Computed values

1. elementary step Co(CO)2* + * → Co(CO)* + CO* on Si-terminated CoSi2(111): rev-vdW-DF2 (remark: this method missed its lab check) activation barrier from the adsorbed reactant 0.05 eV
2. decomposition of surface-bound HCOO to surface-bound CO2 and hydrogen adatom on Mo(111): optB88-vdW//rev-vdW-DF2 (remark: the same calculation in rev-vdW-DF2 missed its lab check; the path may rise further; only an estimate, as no saddle converged) activation barrier from the adsorbed reactant 0.43 eV
3. CHCHCO* dissociation into C2H2* and CO* on Rh(211): rev-vdW-DF2 (remark: this method missed its lab check) activation barrier from the adsorbed reactant 0.44 eV
4. decomposition of surface-bound CH3CH(CH3)NCHCNC(CH2)CH3 to surface-bound CH3CH(CH3)NCHCNC(CH2)CH2 and hydrogen adatom on Ni(111): RPBE//rev-vdW-DF2 activation barrier from the adsorbed reactant 0.66 eV
5. the reaction NbCl* → Nb* + Cl* on Si-terminated NbSi2(10-12): rev-vdW-DF2 (remark: this method missed its lab check) activation barrier from the adsorbed reactant 1.20 eV
6. the reaction CH3CH(C)NC(CH3)NCH(CH)CH3* → CH3CH(C)NC(CH3)N* + CH3CHCH* on Co(0001): optB88-vdW//rev-vdW-DF2 (remark: the same calculation in rev-vdW-DF2 missed its lab check) activation barrier from the adsorbed reactant 0.94 eV
7. the reaction SiF2N(CH3)2* → SiFN(CH3)2* + F* on Si-terminated tetragonal MoSi2(112): optB88-vdW//rev-vdW-DF2 (remark: the same calculation in rev-vdW-DF2 missed its lab check) activation barrier from the adsorbed reactant 0.75 eV
8. the reaction Al(N(CH3)2)3Cl* → Al(N(CH3)2)3* + Cl* on Al/Rh-terminated RhAl(110): rev-vdW-DF2 (remark: this method missed its lab check) activation barrier from the adsorbed reactant 0.95 eV
9. C–C bond cleavage in C2* to give 2 C* on Ru(10-11): rev-vdW-DF2 (remark: this method missed its lab check) activation barrier from the adsorbed reactant 0.57 eV
10. CH3N(CH3)CHC(CH2)O* -> CH3N(CH2)CHC(CH2)O* + H* on δ-Ni2Si(100) with Ni termination, in the b < a < c setting: r2SCAN+rVV10//rev-vdW-DF2 (remark: the same calculation in rev-vdW-DF2 missed its lab check) activation barrier from the adsorbed reactant 0.99 eV
11. reaction NH2* → NH* + H* on Ir(111) precovered with 7.8 NH per nm², 1.03 nm² cell: rev-vdW-DF2 (remark: this method missed its lab check on clean surfaces' barriers; the barrier may be far too high, as the path may not begin at the reactant's lowest pose; the layer rearranges into a higher form than its reference, and a lower one may exist; the barrier may be too low, as DFT didn't follow the whole path) activation barrier from the adsorbed reactant 1.69 eV, reverse activation barrier from the separately adsorbed products 1.31 eV, energy of the transition state less that on the clean surface, both relative to the gas 1.33 eV
12. the reaction Al(C2H5)2(CH3)* → Al(C2H5)2* + CH3* on Al-terminated Al3Ti(110): optB88-vdW//rev-vdW-DF2 (remark: the same calculation in rev-vdW-DF2 missed its lab check) activation barrier from the adsorbed reactant 0.01 eV, energy of the transition state relative to the gas-phase reactant -1.04 eV
13. the reaction MoO2(NH2)* → MoO2(NH)* + H* on Mo/N-terminated β-Mo2N(001): rev-vdW-DF2 (remark: this method missed its lab check) activation barrier from the adsorbed reactant 1.32 eV
14. the reaction PtI2* → PtI* + I* on Si-terminated PtSi(011) (axes b < a < c): r2SCAN+rVV10//rev-vdW-DF2 (remark: the same calculation in rev-vdW-DF2 missed its lab check) activation barrier from the adsorbed reactant 0.23 eV
15. reaction Ru(dmbd)* → Ru(CH3C(CH)C(CH2)CH3)* + H* on Ru/Si-terminated CsCl-type RuSi(110), dmbd: 2,3-dimethylbutadiene: rev-vdW-DF2 (remark: this method missed its lab check) activation barrier from the adsorbed reactant 1.06 eV
16. decomposition of surface-bound CH3C(CH3)(O)N to surface-bound CH3C(CH3)O and nitrogen adatom on Cu(111): rev-vdW-DF2 (remark: this method missed its lab check; the top lies below the separated reactants or products) activation barrier from the adsorbed reactant 0.73 eV
17. the reaction SiCl* → Cl* + Si* on Si/Ti-terminated C54-TiSi2(131) (axes a < b < c): optB88-vdW//rev-vdW-DF2 (remark: the same calculation in rev-vdW-DF2 missed its lab check; the saddle is mainly another motion than the bond's breaking) activation barrier from the adsorbed reactant 0.01 eV
18. the reaction Ru(C6H6)(chd)* → Ru(cyclo[CCHCHCHCHCH])(chd)* + H* on Al-terminated RuAl(100), chd: 1,3-cyclohexadiene: rev-vdW-DF2 (remark: this method missed its lab check; the barrier may be too low, as DFT didn't follow the whole path) activation barrier from the adsorbed reactant 0.66 eV, energy of the transition state relative to the gas-phase reactant 0.03 eV
19. surface reaction Ti(NH)Cl2(ads) → Ti(HCl)NCl(ads) on TiN(100) with N/Ti termination: rev-vdW-DF2 (remark: this method missed its lab check) activation barrier from the adsorbed reactant 3.01 eV
20. elementary step Co(CH3NC(CH3)NCH2)* ⟶ Co* + CH3NC(CH3)NCH2* on Al/Co-terminated CoAl(110): rev-vdW-DF2 (remark: this method missed its lab check; the program warned about an electronic state) activation barrier from the adsorbed reactant 0.72 eV
21. Al(CH3)Cl* dissociation into AlCl* and CH3* on W(110): r2SCAN+rVV10//rev-vdW-DF2 (remark: the same calculation in rev-vdW-DF2 missed its lab check; a bond is so stretched that an adsorbate may be little more than its pieces; the barrier may be far too high, as the path may not begin at the reactant's lowest pose) activation barrier from the adsorbed reactant 0.65 eV
22. reaction (Cp)* → cyclo[CCHCHCHCH]* + H* on Si-terminated MnP-type RhSi(011) (axes b < a < c): RPBE//rev-vdW-DF2 (remark: the barrier may be too low, as DFT didn't follow the whole path) activation barrier from the adsorbed reactant 1.39 eV
23. reaction Ni(tmeda)Cl* → NiCl* + tmeda* on Al/Ni-terminated NiAl(110), tmeda: tetramethylethylenediamine: optB88-vdW//rev-vdW-DF2 (remark: the same calculation in rev-vdW-DF2 missed its lab check) activation barrier from the adsorbed reactant 0.56 eV
24. elementary step SiH3CH2CHCH2* → CH2CHCH2* + SiH3* on Si-terminated IrSi(011) (b < a < c setting): RPBE//rev-vdW-DF2 (remark: a pose with a barely broken bond is lower; it probably has a faster way to split) activation barrier from the adsorbed reactant 1.52 eV